Calculated properties

ωB97M-V//ωB97X-D3(BJ) predicts that the gas-phase dissociation GaH3(thf)⁺ → GaH3⁺ (as loosely held pieces) + THF (thf: tetrahydrofuran) (remark: not checked against measurements) has a dissociation energy D_0 of 2.27 eV.

ωB97M-V/SMD//B3LYP-D4 with 12 explicit outer waters gives [In(C₄H₅NO₄)(H₂O)₄]⁺(aq) (capped trigonal prismatic, singlet, ligand bound by 1 amine N and 2 carboxyl O; ligand, in any protonation state: iminodiacetate) a total intrinsic atomic orbital (IAO) charge on the outer waters of 0.42 e.

RPBE on rescaled r2SCAN geometries predicts that an isolated [100] wire in vacuum, 0.62 nm in diameter, of As1 Nb1 in I4₁md (wire stoichiometry Nb₃As₃, 6 atoms in the 1D unit cell) (remark: this method missed its lab check on elements' work functions) has a Φ of 4.13 eV.

r2SCAN with HSE06 band edges predicts that a niobium-for-tellurium substitution (NbTe) in paratellurite (TeO₂) (under the most favourable growth conditions for the dopant, Δμ_Nb = -6.27 eV and Δμ_Te = 0 eV relative to the elemental phases) (remark: not checked against measurements) has a defect formation energy ΔHD,q (q = +1, EF = EV) of -0.83 eV, a defect formation energy ΔHD,q (q = 0, EF = EV) of 1.96 eV, a defect formation energy ΔHD,q (q = -1, EF = EV) of 4.45 eV and an E_form (EF at midgap) of 1.25 eV.

CCSD(T)//ωB97X-D3(BJ) gives the gas-phase ion-pair formation e⁻ + TiF2(OH) → TiF2⁺ + OH⁻ + e⁻ (remark: not checked against measurements) a 0 K thermochemical limit for the reaction of 11.45 eV.

r2SCAN+rVV10 gives a lone iridium adatom at a B step on Ir(111) whose edge has germanium in every second site (remark: the adatom is metastable, as it's lower once it enters or rearranges the surface; the added element's arrangement is assumed) an E(step foot) − E(terrace) of -1.137 eV.

DD-r2SCAN gives the chlorine-vacancy pair (ClC–VC) in 4H-SiC in P6₃mc (C_k–C_k site pair, M(q = +3) = 0 μ_B, M(q = +2) = 1 μ_B, with the q = +3 state metastable) (remark: such values missed their lab check) a Franck–Condon shift dFC in charge state +3, from the geometry of charge state +2 of 0.59 eV, a S (q = +3, from the q = +2 geometry) of 15, an effective vibrational energy ħΩ of the charge +3 state along the +3/+2 configuration coordinate of 35 meV, a Franck–Condon shift dFC in charge state +2, from the geometry of charge state +3 of 0.64 eV, a S (q = +2, from the q = +3 geometry) of 15 and an effective vibrational energy ħΩ of the charge +2 state along the +3/+2 configuration coordinate of 39 meV.

RPBE//rev-vdW-DF2 gives cyclo[C(CH₂CH₃)CH₂CH₂CH₂CH₂CH]* + * → cyclo[C(CH₂CH₃)CH₂CH₂CH₂CHCH]* + H* over Ru(101̄1) a saddle-point energy with respect to the gaseous reactant of 0.50 eV.

PBE0-D3(BJ)//ωB97X-D3(BJ) predicts that the gas-phase protolysis Ni(CH2CHCH2)Cp + HCOOH → Ni(HCOO)Cp + CH3CHCH2 (remark: the same calculation in ωB97M-V missed its lab check on transition metals' reaction enthalpies) has an enthalpy change from reactants to products at 298 K of -46.4 kJ mol⁻¹.

r2SCAN+rVV10 gives ZrO₂:In (Pca2₁, 6.25% cation-site substitution, 1.56% of O sites vacant for charge balance) ((111) film, equibiaxial strain 0%, one SQS realization, cell contents Zr₃₀In₂O₆₃) a mean BEC of In of 3.66 e, a mean BEC of Zr of 5.34 e and a mean BEC of O of -2.66 e.

ωB97M-V//ωB97X-D3(BJ) gives gas-phase negative ion formation via e⁻ + SbO₂F → SbO₂ + F⁻ (remark: not checked against measurements; unsure, as CCSD(T) disagrees) a 0 K thermochemical limit for the reaction of 0.22 eV.

ωB97M-V//r2SCAN+rVV10 predicts that the reaction SnCl4 → SnCl3* + Cl* on non-crystalline Al₂O₃ with 7.2 surface OH groups per square nanometer (1.11 nm² supercell) (remark: r2SCAN+rVV10 missed its lab check on barriers; one patch of a glass that a learned potential made; other bonds change too; the slab has a lower form) has an activation barrier from the adsorbed state of 0.60 eV and a TS energy relative to separated reactants of -1.04 eV.

transition-state theory on r2SCAN+rVV10 predicts that MoOF4 adsorbed on AlN(0001) with a mixed 3:1 NH₂:NH₃ termination, one group on every top Al atom (1.00 nm² supercell) (remark: not checked against measurements; includes a surface proton's move; the polar slab has an unscreened field) has an Arrhenius activation energy for molecular desorption (250 °C) of 1.06 eV, a log₁₀ of the Arrhenius prefactor for desorption of the intact molecule, in s⁻¹, at 250 °C of 18.5, a log10 k_des (k_des in s⁻¹) for desorption of the intact molecule at 150 °C of 5.9, a log10 k_des (k_des in s⁻¹) for desorption of the intact molecule at 250 °C of 8.3, a log10 k_des (k_des in s⁻¹) for desorption of the intact molecule at 350 °C of 10.0 and a log10 k_des (k_des in s⁻¹) for desorption of the intact molecule at 450 °C of 11.1.

r2SCAN+rVV10 gives a zinc-for-molybdenum substitution (ZnMo) in 2H-MoSe₂ in P6₃/mmc (remark: the spin is unsure) a number of unpaired spins in charge state +1 of 1, a number of unpaired spins in charge state -2 of 2, a m_loc(Zn), q = +1, PAW-sphere projection of 0.01 μ_B and a m_loc(Zn), q = -2, PAW-sphere projection of 0.01 μ_B.

r2SCAN+rVV10 gives polar orthorhombic (Pca21) ZrO2 with Ti on 12.5% of the cation sites (stress-free, one quasi-random Zr28Ti4O64 cell, uniform polarization reversal with oxygen crossing the cation planes, through Pbcm) an average relative displacement of anions and cations on polarization reversal of 0.725 angstrom and a Z* of an anion averaged over its travel of -2.02 e.

B2GP-PLYP-D3(BJ)//ωB97X-D3(BJ) gives the gas-phase dissociative ionization e⁻ + C2F5Br → CF2BrCF2 + F⁺ + 2 e⁻ (parent molecule: bromopentafluoroethane) (remark: this method's mean absolute error is over its lab check's limit) a 0 K thermochemical limit for the reaction of 22.52 eV.

harmonic transition-state theory on rev-vdW-DF2 predicts that the reaction N2H4* + CH3O* → CH3OH* + NH2NH* on N-terminated ε-TaN(10-11) (remark: this method missed its lab check on barriers) has a lg(kf/s⁻¹) at 200 °C, site-normalised, unit coverages of 2.4, a lg(kf/s⁻¹) at 300 °C, site-normalised, unit coverages of 4.3, a lg(kf/s⁻¹) at 400 °C, site-normalised, unit coverages of 5.5 and a log10 of the reverse rate coefficient in s⁻¹ per surface site at 300 °C, for unit coverages of the reacting species of 6.5.

HSE06 predicts that a lithium-for-zirconium substitution (LiZr) in monoclinic ZrO₂ in P2₁/c (overall spin moment 0 μB when the defect charge is -1, 1 μB when it is -2) (remark: one charge is never the lowest (negative U); from an extrapolated curve; such values missed their lab check) has a Franck–Condon shift dFC in charge state -1, from the geometry of charge state -2 of 3.04 eV and a Franck–Condon shift dFC in charge state -2, from the geometry of charge state -1 of 3.99 eV.

a mean-field microkinetic model on optB88-vdW//rev-vdW-DF2 (worse than guessing on published processes) predicts that thermal ALD of Rh on Rh(111) from RhH(CO)4, then NH3, then H2 (doses: 10 Pa for 2 s then 100 Pa for 10 s then 100 Pa for 10 s, with 5 s purges) (remark: this model missed its lab check; the model has no sink for the precursor's carbon, so any that stays limits growth) has an onset temperature of the ALD window in a scan from 50 to 400 °C of 50 °C.

LAK predicts that NiAs-type CuSn (r2SCAN-optimized geometry) has a product of bulk resistivity and electron mean free path for current along a, with constant mean free path of 9.12 ×10⁻¹⁶ Ω m², a (ρ₀λ)_c, constant mean free path of 10.6 ×10⁻¹⁶ Ω m² and a resistivity scaling figure of merit ρλ (constant-λ approximation, from orientation-averaged σ) of 9.56 ×10⁻¹⁶ Ω m².

r2SCAN ΔSCF on r2SCAN+rVV10 geometries predicts that a Si atom (bonded to 3 C and Cl) of intact adsorbed SiMe3Cl on fluorinated (1̄11) surface of monoclinic HfO₂ with 18.3 F atoms per nm² (surface concentration Γ = 0.76 nm⁻²) (remark: its lab check passed, but had no case like this; the surface is metastable, as it has a lower form; a bond of the surface opens) has a Si 2p3/2 BE (vs. E_vac of the adsorbate-free surface, one-point calibration to experiment) of 108.08 eV.

PBEsol on HSE06 geometries predicts that the gallium-vacancy pair (GaZn–VIn) in Ga1 In1 O4 Zn1 in P2/m (Ga and Zn ordered in rows, charge -1, spin 1/2, on the In site with 6 O at a mean 2.19 Å, about Cs symmetry, nucleus: Zn with 5 O at 1.96 to 2.22 Å, 2.02 Å from the atom with the most spin) has a ⁶⁷Zn quadrupolar coupling constant CQ of -12.7 MHz and a net spin within the atom's Voronoi cell of 0.042 electrons.

HSE06 on r2SCAN+rVV10 geometries gives Be/O co-substituted zinc-blende Al₀.₆₇Sc₀.₃₃N with cation-site Be and anion-site O fractions of 2.08% and 2.08% respectively (0 GPa, Al₃₁Sc₁₆BeN₄₇O quasirandom supercell, single configuration) (remark: not checked against measurements) an energy relative to the wurtzite phase of 109.0 meV per formula unit.

HSE06 gives interstitial hydrogen near the 4H-SiC(11̄00)/SiO₂ interface (z = 0.9 Å into a-SiO₂ (z = 0 at interface 1), nearest bonded atoms 1 O at q = +1 and 1 O at q = -1) (remark: one site in one model; a metastable level; the H stays a proton, with its electrons on the stack's own atoms; this method missed its lab check) a (0/-1) charge transition level above the VBM of amorphous SiO₂ of 3.83 eV and a depth of the (0/-1) defect level below the conduction band edge of amorphous SiO₂ of 3.64 eV.